Calculated properties

HSE06 run on N occupying the oxygen site in a-InGaZnO4 cooled from the melt at 3 K/ps, nearest neighbors of the original O atom: Zn (1.96 Å), Ga (2.02 Å), In (2.19 Å), In (2.26 Å), EF = EC, vs. ½N2 and ½O2 (remark: a learned potential made the glass; not checked against measurements, and a related check on crystals missed; a single hole may be bound too weakly; one site in one model) finished: energy required to form the defect in charge state 0 = 4.86 eV
LC-ωPBE-D3(BJ)/SMD//B3LYP-D4 run on the aqueous cleavage of the Ge-Ge bond of GeH(GeH3)F-GeH3 (a cluster model of germanium) by water, 3 further explicit waters, in pure water, associative path (remark: this method missed its lab check) finished: ΔG of the reactant complex vs. separated reactants (25 °C) = 21.8 kJ mol⁻¹, G(first intermediate, adduct) − G(separated reactants) at 25 °C = 17.1 kJ mol⁻¹, Gibbs energy ΔG of the second TS (germanium–germanium bond cleavage and hydrogen transfer) relative to the separate reactants at 25 °C = 152.0 kJ mol⁻¹, Gibbs free energy change at 25 °C from the separated reactants to the second intermediate, with the bond broken and a new group bonded to the central atom = 149.8 kJ mol⁻¹, G(product complex) − G(separated reactants) at 25 °C = 13.5 kJ mol⁻¹